GGA-PBEsol predicts that cubic BiInMg (space group F$\bar{4}$3m) has a formation energy of -0.08 eV per atom.